crystal & space group & method & result \\
\hline
monoclinic MnAuO$_3$ & P2$_1$/m, #11 & HSE06 hybrid DFT & calculated direct gap E$_g$^dir 2.89 eV; calculated energy gap including spin-orbit interaction 2.76 eV \\
triclinic NaBeBO$_3$ & P$\bar{1}$, #2 & HSE06 hybrid DFT & calculated direct gap E$_g$^dir 6.73 eV; calculated energy gap including spin-orbit interaction 6.65 eV \\
triclinic C$_{20}$H$_8$CoN$_6$S$_8$ & P$\bar{1}$, #2 & r2SCAN+rVV10 & calculated direct gap E$_g$^dir 0.79 eV \\
thortveitite-type Ca$_2$As$_2$O$_7$ & - & GW (G0W0 from r2SCAN) & calculated direct gap E$_g$^dir 6.98 eV; QP renormalization factor Z$_{VBM}$ 0.79; Z factor at the conduction band edge 0.84; calculated energy gap including spin-orbit interaction 6.98 eV; calculated direct band gap with SOC 6.98 eV \\
monoclinic K$_3$Bi$_2$(AsO$_4$)$_3$ & C2/c, #15 & HSE06 hybrid DFT & calculated direct gap E$_g$^dir 4.95 eV; calculated energy gap including spin-orbit interaction 4.25 eV; calculated direct band gap with SOC 4.25 eV \\
FeAu2InO6 & C2/c & HSE06 hybrid DFT & calculated direct gap E$_g$^dir 2.31 eV; calculated energy gap including spin-orbit interaction 2.28 eV \\
monoclinic CsAu(NH$_3$) & C2/c, #15 & HSE06 hybrid DFT & calculated direct gap E$_g$^dir 1.16 eV; calculated energy gap including spin-orbit interaction 1.08 eV; calculated direct band gap with SOC 1.16 eV \\
monoclinic Sc$_2$Se$_2$S & C2/m, #12 & HSE06 hybrid DFT & calculated direct gap E$_g$^dir 1.80 eV; calculated energy gap including spin-orbit interaction 1.64 eV \\
monoclinic Na$_2$Ru$_2$O$_7$ & C2/m, #12 & HSE06 hybrid DFT & calculated direct gap E$_g$^dir 2.28 eV \\
monoclinic Rb$_2$H$_2$Te & C2/c, #15 & r2SCAN+rVV10 & calculated direct gap E$_g$^dir 3.66 eV; calculated energy gap including spin-orbit interaction 3.41 eV \\
monoclinic Tl$_2$TiCl$_2$F$_4$ & C2/m, #12 & HSE06 hybrid DFT & calculated direct gap E$_g$^dir 3.84 eV; calculated energy gap including spin-orbit interaction 3.75 eV; calculated direct band gap with SOC 3.82 eV \\
Cs6AtBr5 & C2/m & r2SCAN+rVV10 & calculated direct gap E$_g$^dir 4.23 eV; calculated energy gap including spin-orbit interaction 3.57 eV; calculated direct band gap with SOC 3.57 eV \\
orthorhombic K$_2$PdTeS & Imm2, #44 & HSE06 hybrid DFT & calculated direct gap E$_g$^dir 2.31 eV; calculated energy gap including spin-orbit interaction 1.35 eV; calculated direct band gap with SOC 2.18 eV \\
tetragonal PbScO$_2$F & P4mm, #99 & HSE06 hybrid DFT & calculated direct gap E$_g$^dir 3.84 eV; calculated energy gap including spin-orbit interaction 3.38 eV; calculated direct band gap with SOC 3.55 eV \\
orthorhombic RbKPtSe$_2$ & Imm2, #44 & HSE06 hybrid DFT & calculated direct gap E$_g$^dir 2.66 eV; calculated energy gap including spin-orbit interaction 2.02 eV; calculated direct band gap with SOC 2.54 eV \\
monoclinic FrFeF$_3$ & C2/m, #12 & HSE06 hybrid DFT & calculated direct gap E$_g$^dir 3.57 eV; calculated energy gap including spin-orbit interaction 3.55 eV \\